Calculated properties

According to DFT-HSE06, a neutral indium antisite on the antimony site (site 2 of 2) in ordered InAs0.25Sb0.75 (P-1) (32 atoms per supercell, pure elements as reference) (remark: doubtful: it includes the strain energy of another functional's geometry) has an E_form of -0.18 eV.
At the SG4 level, the (10-10) facet of Hf6Sn2Ge (P-62m) (film thickness 19.6 Å) shows a workfunction of 3.94 eV.
According to DFT-HSE06, ordered CaGe0.5Si0.5N2 (I-4) has a theoretical largest energy gap near the Fermi level of 5.001 eV and a theoretical HOMO-LUMO gap of 5.001 eV.
At the PET-OMat-S+D3(BJ) (machine-learned potential) level, Zn8AgSe9 (R3m) (far configuration) shows a pair interaction energy (negative = attractive) of 0.532 eV.
At the DFT-PBEsol level, a hafnium-for-zirconium substitution in ZrS (I41md) (1/18 substitution) shows a substitutional energy of 0.33 eV.
According to HSEsol+SOC, the (1 0 0) facet of Sn2HgBi2 (P4/mbm) (film thickness 8.6 Å) (remark: doubtful) has a density of states within about 0.2 eV of the Fermi energy of 0.420 states/eV per atom.
According to DFT-PBEsol, the (0 1 0) facet of VCo5 (Cmmm) (film thickness 10.5 Å) (remark: doubtful) has a density of states within about 0.2 eV of the Fermi energy of 1.191 states/eV per atom, a spin polarization around the Fermi energy of -57.38 % and a largest atomic spin magnetic moment of 1.342 Bohr magnetons.
At the DFT-HSE06 level, HfTiSn (P-62m) (remark: doubtful: it includes the strain energy of another functional's geometry) shows an E_f of -0.40 eV/atom.
According to MACE-MPA-0 (machine-learned potential), Sn3PbO8 (Pm) (remark: doubtful: it relaxed to a cell whose proportions differ from the given one's by over 8%) has a G_VRH of 39.28 GPa, a Young's modulus E in the Hill approximation of 95.97 GPa, a highest Gamma-point phonon wavenumber of the calculated cell of 593.7 cm⁻¹, an alloy formation enthalpy from the Pnma parent compounds PbO2 and SnO2 of 8.352 meV per atom, a ν_VRH of 0.221 and a longitudinal wave speed c_L in a polycrystal of 3.875 km s⁻¹.
According to r2SCAN+D3(BJ), a mercury-for-zinc substitution in Pd8Zn2P (P4/mmm) (1/8 substitution) has a substitutional energy of 0.70 eV.
At the r2SCAN+SOC level, a germanium-for-aluminum substitution (next to 6 Al, 4 Cu and 4 Rh) in RhCu2Al3 (P4/mmm) (1/12 substitution) shows a density of states within about 0.4 eV of the Fermi energy of 0.327 states/eV per atom.
According to DFT (LDA), ordered Hf0.25Zr0.25Ti0.5S2 (P2/m) (remark: doubtful: it includes the strain energy of another functional's geometry) has an E_f of -1.67 eV/atom.
According to DFT-PBEsol, Fe substituting for Mn in TiMnO4 (I-4m2) (1 in 5) (remark: doubtful: two programs disagree under PBEsol) has a substitutional energy of 1.78 eV.
According to DD-RSH-CAM, a neutral Ba vacancy (site 4 of 4) in Ba7Sb4O (C2/m) (36-atom cell) has a theoretical largest energy gap near the Fermi level of 0.969 eV, a total spin moment per cell of 2 Bohr magnetons and a largest atomic spin magnetic moment of 0.299 Bohr magnetons.
According to DFT-r2SCAN, a neutral Mg vacancy in MgLaPt (P31m) (27-atom cell, from the pure elements) has an E_form of 1.24 eV.
According to DFT-HSE06, a neutral vacancy on the cobalt sublattice (6-fold site) in Hf4Co7Ge3Si3 (R3m) (cell size N_atoms = 34) has a density of states within about 0.4 eV of the Fermi energy of 0.202 states/eV per atom.
At the r2SCAN+SOC level, the (1 1 0) facet of Zr4Zn3Al (P4/mmm) (film thickness 6.5 Å) shows a workfunction of 3.86 eV.
According to DFT-r2SCAN, a neutral vacancy on the manganese sublattice in YMnGe (Pnma) (cell size N_atoms = 24) has a density of states within about 0.4 eV of the Fermi energy of 0.548 states/eV per atom, a spin polarization around the Fermi energy of -10.94 %, a total spin moment per cell of 3.524 Bohr magnetons and a largest atomic spin magnetic moment of 3.953 Bohr magnetons.
At the DFT-HSE06 level, Nb substituting for Mo in Hg2Mo2O7 (P2/c) (1 in 8) (remark: doubtful: the cells may differ in a second way, such as a distortion that only some of them made, so their differences needn't come from the stated change) shows a theoretical largest energy gap near the Fermi level of 2.305 eV.
At the DFT (LDA) level, a silver-for-zinc substitution (next to 5 Pd, 1 Ti and 8 Zn) in TiPd2Zn3 (P4mm) (1/12 substitution) shows a density of states within about 0.4 eV of the Fermi energy of 0.573 states/eV per atom, a spin polarization around the Fermi energy of 2.67 %, a total spin moment per cell of 1.808 Bohr magnetons and a largest atomic spin magnetic moment of 0.406 Bohr magnetons.
At the DFT-HSE06 level, the (0 1 0) facet of YGe2NbO6 (Amm2) (film thickness 9.3 Å) shows an ionisation energy of 6.88 eV.
According to DFT-HSE06, the (110) surface of TiRu2Si (Fm-3m) (10.5 Å film) has a density of states within about 0.2 eV of the Fermi energy of 0.275 states/eV per atom.
According to HISS, Bi2SbTe (R-3m) has a theoretical band gap of 0.00 eV.
According to DFT-r2SCAN, a (001) film of Au6Ag5In (~12 Å slab cut parallel to {110} of the tetragonal parent structure, with Cu occupying the outermost Au sites) has a workfunction of 4.11 eV.
At the PET-OMat-S (machine-learned potential) level, the (1 0 0) facet of VPd (P4/nmm) (film thickness 9.2 Å) shows an E_surf of 1.91 J/m2.
According to r2SCAN+SOC, Na substituting for Zr (site 1 of 4) in Zr5Te6 (P-3m1) (1 in 15) has a substitutional energy of 0.99 eV.
At the DFT-HSE06 level, the (0001) facet of TiMo4 (R-3m) (film thickness 18.1 Å) (remark: doubtful: it includes the strain energy of another functional's geometry) shows an E_surf of 3.08 J/m2.
At the optPBE-vdW level, WMo3Se6Te2 (Pm) shows a theoretical largest energy gap near the Fermi level of 0.747 eV and a theoretical HOMO-LUMO gap of 0.747 eV.
At the DFT-HSE06 level, the (11-20) facet of ordered Mg0.4Cd0.2Zn0.4Se (R3m) (film thickness 6.2 Å) shows a theoretical smallest direct gap of 2.961 eV.
At the DFT-r2SCAN level, a tin-for-indium substitution in Hf2Au2In (P42/mnm) (1/8 substitution) shows a substitutional energy of 0.38 eV.
According to PBEsol+D3(BJ), AlB2P2As (I-4m2) has a hole effective mass (harmonic mean over directions) of 0.281 m_e.
According to optB86b-vdW, CaPtSb (Pnma) has a density of states within about 0.4 eV of the Fermi energy of 0.404 states/eV per atom.